{"compound": "gas-phase dissociative electron attachment e⁻ + Te(NEtMe)2 → Te(NEtMe)⁻ + NEtMe", "method": "ωB97M-V//ωB97X-D3(BJ)", "remark": "not checked against measurements", "reaction threshold energy from thermochemistry at 0 K [eV]": 0.06}